At the DFT-r2SCAN level, barium palladium iridium oxide (Ba₂PdIrO₆) (Fm3̄m) shows a largest atomic magnetic moment of 1.12 μB, a magnetisation μ0M of 0.00 T and a magnetic energy difference ΔE = E_other − EFM (lowest-energy other order) of -52 meV per magnetic atom.

At the DFT-HSE06 level, AgHgAsSe₃ (Cc) shows a calculated E_gap of 1.52 eV.